Calculated properties

| Formula | Symmetry | System | Functional | Result |
|---|---|---|---|---|
| Ir3Te4 | R-3m | - | BLYP | density of states within about 0.2 eV of the Fermi level 0.952 states/eV per atom |
| HfNi2Si2 | I4/mmm | under uniaxial strain of -1.5% in the [100] direction | vdW-DF2 | volume 14 Å³ per atom |
| Ta3SBr7 | Cm | - | rev-vdW-DF2 | computed band gap 0.8 eV |
| KBrF6 | R-3m | - | LDA (VWN) | computed smallest direct gap 3.865 eV |